Computed values

Crystal, System, Functional, "Nearest-neighbour Cl–Ta distance, charge state +2 [Å]", "Cl displacement from the ideal lattice site, charge state +2 [Å]"
orthorhombic Ta₃N₅, "Cl dopant on a N site (Cl_N), Wyckoff position 8f, coordinated by 3 Ta at 2.01 Å on average", r2SCAN, 2.45, 0.91